Calculated properties

crystal; space group; case; functional; remark; result
non-crystalline In–Ga–Zn oxide with [In]:[Ga]:[Zn] = 1:3:2; -; O atom (bonded to 2 Ga and 1 Zn at 1.80 to 1.96 Å), defect-free, quenched sample 5; HSE06 on r2SCAN geometries; "such values missed their lab check; a learned potential made the glass"; NQCC C_Q for ¹⁷O 5.66 MHz
amorphous In-Ga oxide (In:Ga = 1:1); -; "Ga atom (bonded to 4 O; 3.60 Å from the defect) at an O vacancy holding one H (charge +1; as H on metal; the missing O was bonded to 2 In and 1 Ga; nearest metals Ga at 1.7 Å, In at 2.1 Å, In at 2.8 Å, Ga at 3.1 Å and Ga at 3.2 Å)"; r²SCAN; "not checked against measurements; a learned potential made the glass; without the cell's charged background, about 0.2 eV higher per unit of positive charge; with the core hole its sign may differ"; "initial-state Ga 1s core-level shift (CLS) from the mean Ga binding energy in the defect-free film -0.01 eV; initial-state Ga 1s core-level binding energy shift relative to the same atom in the defect-free structure 0.03 eV"
Mo; #229; in tension along [111], other stresses relaxed; RPBE; -; "true tensile stress σ at ε = 15% 23.3 GPa; true tensile stress σ at ε = 17.5% 25.7 GPa; true tensile stress σ at ε = 20% 27.7 GPa"
amorphous InGaZnO4 of low density (5.24 g/cm³); -; "O atom (bonded to 1 In and 2 Ga; to 1 In, 2 Ga and 1 Zn without the defect; 3.97 Å from the defect) at an O vacancy holding one H (charge +1; as H on metal; the missing O was bonded to 2 In and 2 Zn; nearest metals In at 2.0 Å, Zn at 2.2 Å, In at 2.2 Å, Zn at 2.3 Å and Ga at 3.4 Å)"; HSE06 on r2SCAN geometries; "such values missed their lab check; a learned potential made the glass; the sign means little, as η is near 1"; NQCC C_Q for ¹⁷O 4.62 MHz